MACE-MPA-0+D3(BJ) (machine-learned potential) predicts that W4S5Se3 (space group Pm, monoclinic) (ordered Pm structure with 40% unlike-atom pairs) has an energy relative to the Pm order with 45% unlike pairs of -0.362 meV/atom.